Compound; System; Theory; Remark; Result
OH-terminated disordered RuO2 layer on Ru(0001) at 3.8 OH/nm², modelling native ruthenium oxide; "H2 adsorbed on a full inhibitor layer of bis(dimethylamino)dimethylsilane (bound by SiMe2(NMe2)2 + H* → SiC4H12N* + C2H7N; 1.9 per nm²), at a gas pressure of 10 Pa, in a 1.57 nm² simulation cell"; transition-state theory on optB88-vdW//r2SCAN+rVV10; "r2SCAN+rVV10 missed its lab check on layers' densities and losses; its electronic state is in doubt; one patch of a glass that a learned potential made; the reference surface relaxed to a lower form"; log10 of the equilibrium fractional coverage by the intact molecule at 250 °C, ignoring reactions -7.9
a-Si3N4 with 4.3 NH2/nm² and 4.3 NH/nm²; bis(1-dimethylamino-2-propoxo)nickel adsorbed, at a gas pressure of 10 Pa, in a 2.33 nm² simulation cell; transition-state theory on rev-vdW-DF2//r2SCAN+rVV10; "not checked against measurements; a lower, reacted state exists; one patch of a glass that a learned potential made; the slab has a lower form"; log10 of the equilibrium fractional coverage by the intact molecule at 250 °C, ignoring reactions -5.5
clean (0001) facet of Ru; "H2O adsorbed on a full inhibitor layer of 1-octanethiol (bound by OctSH → C8H17S* + ½ H2; 5.7 per nm²), at a gas pressure of 10 Pa, in a 1.57 nm² simulation cell"; transition-state theory on rev-vdW-DF2//r2SCAN+rVV10; r2SCAN+rVV10 missed its lab check on layers' densities and losses; log10 of the equilibrium fractional coverage by the intact molecule at 250 °C, ignoring reactions -10.0
amorphous HfO2 with 6.7×10¹⁴ OH/cm²; GeCl4 adsorbed, at a gas pressure of 10 Pa, in a 1.19 nm² simulation cell; transition-state theory on r2SCAN+rVV10; "not checked against measurements; one patch of a glass that a learned potential made"; log10 of the equilibrium fractional coverage by the intact molecule at 250 °C, ignoring reactions -1.7
clean NiAl(110) surface; "MoCl5 adsorbed on a full inhibitor layer of butanethiol (bound by BuSH → C4H9S* + ½ H2; 6.5 per nm²), less one molecule per cell,, at a gas pressure of 10 Pa, in a 0.92 nm² simulation cell"; transition-state theory on r2SCAN+rVV10; "not checked against measurements; each molecule is taken to wait as the bound ion; the adsorbed precursor is ionized, so this holds only at about one per cell; the reference layer relaxed to a lower form; with estimated vibrations"; log10 of the equilibrium fractional coverage by the intact molecule at 400 °C, ignoring reactions -1.3
amorphous SiO2 with 4.1 OH per nm²; "MoO2Cl2 adsorbed on a full inhibitor layer of octylphosphonic acid (bound by OctPO3H2 + OH* → PC8H18O3* + H2O; 4.1 per nm²), less one molecule per cell,, 1.45 nm² cell, gas at 10 Pa"; transition-state theory on rev-vdW-DF2//r2SCAN+rVV10; "not checked against measurements; one patch of a glass that a learned potential made; the reference layer relaxed to a lower form; the slab has a lower form; with estimated vibrations"; log10 of the equilibrium fractional coverage by the intact molecule at 400 °C, ignoring reactions -10.9
amorphous Al2O3 with a surface F density of 7.2 nm⁻²; tetrakis(tert-butoxo)hafnium adsorbed, at a gas pressure of 10 Pa, in a 2.22 nm² simulation cell; transition-state theory on optB88-vdW//r2SCAN+rVV10; "not checked against measurements; includes a rearrangement of the surface; one patch of a glass that a learned potential made; the slab has a lower form"; log10 of the equilibrium fractional coverage by the intact molecule at 250 °C, ignoring reactions 0.0
Si0.5Ge0.5(100)(2×1) at 1 ML H coverage (one H on each dimer atom); Si3H8 adsorbed, at a gas pressure of 10 Pa, in a 1.22 nm² simulation cell; transition-state theory on ωB97M-V//r2SCAN+rVV10; "not checked against measurements; one random arrangement of the alloy"; log10 of the equilibrium fractional coverage by the intact molecule at 250 °C, ignoring reactions -7.5